When the reaction O-H* + HfI4 → O-HfI3* + HI at a full inhibitor layer of trimethoxy(propyl)silane (bound by Si(nPr)(OMe)3 + H* → SiC5H13O2* + CH4O; 2.8 per nm²), less one molecule per cell, on amorphous SiO2 with 4.1 OH/nm² (at a gas pressure of 10 Pa, in a 1.45 nm² simulation cell) is calculated with transition-state theory on HSE06-D3(BJ)//r²SCAN+rVV10 (remark: not checked against measurements; one patch of a glass that a learned potential made; the slab has a lower form; with estimated vibrations), the log10 of the net rate per site in s⁻¹, ignoring competing reactions (150 °C) is 4.0, the log10 of the net rate per site in s⁻¹, ignoring competing reactions (250 °C) is 3.9 and the log10 of the net rate per site in s⁻¹, ignoring competing reactions (350 °C) is 3.9.
We ran LAK on r²SCAN geometries on an O atom (bonded to 2 In and 1 Ga at 1.83 to 2.30 Å) in amorphous InGaZnO4 quenched at 270 K/ps (no defects, quench #4) (remark: such values missed their lab check; a learned potential made the glass) and found that its quadrupole coupling C_Q of ¹⁷O is 5.05 MHz.